DFT results

| formula | symmetry | method | density of states within about 0.4 eV of the Fermi energy [states/eV per atom] |
|---|---|---|---|
| Ba$_2$Cu$_3$MgP$_4$ | P$\bar{4}$m2 | TASK | 0.177 |
| AuBaGa | Pnma | HISS | 0.325 |